Compound & Space group & Functional & Density of states N(E) averaged over approximately E$_{F}$ ± 0.2 eV [states/eV per atom] \\
\hline
Au$_{2}$CuAs & P4/mmm & DFT-r2SCAN & 0.312 \\
La$_{4}$Tl$_{2}$O & I4/mmm & mBEEF & 0.522 \\